Calculated properties

1. InP (indium phosphide), lithium dopant on an indium site, charge state -2: r²SCAN Bader charge of P (mean over 4 atoms 2.4 Å from the defect's centre) -0.89 e, Bader charge of In (mean over 11 atoms 4.1 Å from the defect's centre) 0.81 e